DFT results

MoOsIr (P21/m) was studied in r2SCAN meta-GGA, where its E equals 538 GPa.

PaN2 (P1, #1) was studied in r2SCAN meta-GGA, where its volumetric mass density equals 10.72 g/cm3 and its cohesive energy Ec equals 6.95 eV atom⁻¹.

Within r²SCAN+rVV10, CsTiNbO5 (Pnma, #62) is found to have a magnetic moment of 0.00 μB per atom.

Zn2P2S6 (C2/m, #12) was studied in r²SCANh, where its E_f equals -0.55 eV atom⁻¹.